Computed values

[DFT (r2SCAN)] Cs₂AuF₄ in P4/mmm: volume per atom = 25.4 Å³ per atom